Computed values

crystal & space group & method & remark & highest optical phonon frequency at Γ [cm⁻¹] \\
\hline
BiSbSeTe$_2$ & P2/m & PBE+D3(BJ) & without LO-TO splitting & 168 \\
Al$_2$Co & I4/mmm & GGA-PBE & without LO-TO splitting & 453 \\
WSiC2 & R3m & GGA-PBEsol & without LO-TO splitting & 788 \\
TiNbGe2 & Cmmm & GGA-PBEsol & without LO-TO splitting & 288 \\
WTiO$_5$ & Pmn2$_1$ & MACE-MPA-0 (machine-learned potential) & without LO-TO splitting & 880 \\
TiZrGeSi$_3$ & C2 & SevenNet-l3i5 (machine-learned potential) & without LO-TO splitting & 395 \\
In$_2$CS & P3m1 & GGA-PBE & without LO-TO splitting & 500 \\
NiFeB & Ima2 & PET-OMat-S (machine-learned potential) & without LO-TO splitting & 504 \\
In$_3$Ag$_5$ & P-3m1 & GGA-PBE & without LO-TO splitting & 155 \\
AlGaIrRu & P4mm & GGA-PBEsol & without LO-TO splitting & 363 \\
SnZnO$_3$ & C2/m & GGA-PBE & without LO-TO splitting & 658 \\
AlCoRhTi & P4mm & MACE-MPA-0 (machine-learned potential) & without LO-TO splitting & 352 \\